Zr3C2N (No. 139) / r2SCAN / volume per atom 12.8 Å3/atom
HfAuAl (No. 216) / HSE06 / volume per atom 20.2 Å3/atom
BeCd3Se4 (No. 160) / PBEsol / volume per atom 25.2 Å3/atom
YMn2Ga2C (No. 123) / r2SCAN / volume per atom 15.0 Å3/atom
YCuZn4 (No. 160) / PBEsol / volume per atom 15.9 Å3/atom
MgBiSe2Br (No. 12) / PET-OMat-S (machine-learned potential) / volume per atom 27.6 Å3/atom
HgGaSeI (No. 156) / rVV10 / volume per atom 30.9 Å3/atom
ordered AgSn0.5Ge0.5Br3 (No. 146), uniaxially strained by -3% along [0001] / PBEsol / volume per atom 28.7 Å3/atom
Ba2Sc2O5 (No. 123), P = 9 GPa / LAK / volume per atom 15.1 Å3/atom
Pd2AuZn3 (No. 123) / vdW-DF3-opt1 / volume per atom 14.4 Å3/atom
CaGa2SiN4 (No. 121) / OFR2 / volume per atom 11.7 Å3/atom
RbCrS2 (R3m), -2% biaxial strain in the (10-10) plane / PBEsol0 / volume per atom 20.3 Å3/atom